## LiSrZnF₆ (space group P312), (112̄0) surface plane, 10.3 Å film
r2SCAN meta-GGA results
WF: 8.9 eV

## Mg₂Ga₂AlVS₆Se₂ (space group Cm)
MVS results
conduction-band effective mass: 0.99 m_e

## DyAgSn (space group P6₃mc)
HSE06 hybrid DFT results
degree of spin polarisation around EF: -85.65 %
largest local magnetic moment (spin contribution): 4.607 Bohr magnetons

## Cu₂ZnGeTe₄ (space group I4̄2m), cobalt incorporated on the zinc sublattice, 1 in 4
SCAN+rVV10 results
remark: doubtful: it includes the strain energy of another functional's geometry
ΔE_sub: 0.8 eV